Calculated properties

crystal	space group	theory	electron effective mass m* [m₀]
ordered Ba₀.₅Sr₂.₅SiO₅	Fmm2	r²SCAN+D3(BJ)	0.45